Calculated properties

Calculations on substitutional N at the O site in amorphous InGaZnO$_4$ (site: O, original bonds: O–Ga 1.85 Å, O–Ga 1.86 Å, O–Zn 2.11 Å) with HISS (remark: a learned potential made the glass; not checked against measurements, and a related check on crystals missed; one site in one model) yield a reaction energy ΔE for V_O (charge 0) + ½N$_2$ → filled site (charge -1) with E$_F$ at the conduction band minimum (negative if favourable) of -0.31 eV and a reaction energy ΔE for V_O (charge +2) + ½N$_2$ → filled site (charge -1) with E$_F$ at the conduction band minimum (negative if favourable) of -1.08 eV.